According to rVV10, sulfur-site chlorine (Cl_S) (site 8 of 10) in Hf2ZrTi2S10 [P3m1, No. 156] (1 in 30) has an energy of substitution of -0.16 eV.

According to r²SCAN+rVV10, zinc-site magnesium (Mg_Zn) (site 3 of 3) in Sr2Pd4Zn5 [Fmmm, No. 69] (1 in 15) has an energy of substitution of 0.36 eV.

According to r2SCAN, indium-site germanium (Ge_In) (site 1 of 2) in Zr5AgIn4 [P4/mmm, No. 123] (1 in 16) has an energy of substitution of 0.13 eV.

According to PBEsol, calcium-site tin (Sn_Ca) in CaMnF6 [R-3, No. 148] (1 in 4) has an energy of substitution of 4.65 eV.